DFT results

Formula & Case & Functional & Remark & Result \\
\hline
N substituting for O, with H added, near the a-SiO2/a-InGaZnO4 interface & 1.1 angstroms inside the InGaZnO4 (amorphous) from interface 2 & DFT-HSE06 & one site in one model; includes a wider rearrangement of the stack; the passivant doesn't stay bonded at the defect; an unsure charge correction; not checked against measurements & dissociation energy for release of a free H atom, defect charge q = +2 in both initial and final states 3.31 eV \\
Pt substituting for Si, plus added H, near the SiO2/Si(001) interface in structural model 3 & at a depth of 3.4 Å in the Si from interface 1 & HISS & one site in one model; the passivant doesn't stay bonded at the defect; not checked against measurements & dissociation energy for release of a free H atom, defect charge q = 0 in both initial and final states 2.25 eV \\
Si on Ga's site with added H near the interface of Al2O3 on GaN(0001) & Al2O3/GaN interface 1, gallium-polar (0001) orientation of the GaN, 3.5 Å into the GaN & DFT-r2SCAN & one site in one model; not checked against measurements & energy gain on capture of a neutral H atom from vacuum (Fermi level at the GaN conduction-band minimum, positive if exothermic) 1.06 eV \\
S_C–H complex near the SiO2/4H-SiC(11-20) interface & 2.2 Å from interface 1, 4H-SiC side & HISS & one site in one model; not checked against measurements & dissociation energy for release of a free H atom, defect charge q = +1 in both initial and final states 2.83 eV; dissociation energy for release of a free H atom, defect charge q = 0 in both initial and final states 1.10 eV; dissociation energy for release of a free H atom, defect charge q = -1 in both initial and final states 2.11 eV; H binding energy relative to the gas-phase atom (positive when bound, EF midway between the VBM and CBM of 4H-SiC) 2.83 eV; energy cost of removing the bound H as a free atom with EF at the conduction band edge of 4H-SiC 1.76 eV \\
substitutional S on the Si site with added H near the Si4O5N2/Si(001) interface & at a depth of 2.9 Å in the Si from interface 1 & HISS & one site in one model; not checked against measurements & dissociation energy for release of a free H atom, defect charge q = +1 in both initial and final states 3.07 eV; dissociation energy for release of a free H atom, defect charge q = 0 in both initial and final states 2.92 eV; Eb vs. free H atom (EF = EV of Si, positive if bound) 2.70 eV; Eb vs. free H atom (EF at Si midgap, positive if bound) 3.07 eV; dissociation energy to release a free H atom with the Fermi level at the CBM of Si (positive if bound) 2.92 eV \\